compound & space group & functional & magnetization M [Bohr magnetons per atom] \\
\hline
K2TiCl6 & P-31m & r2SCAN+rVV10 & 0.00 \\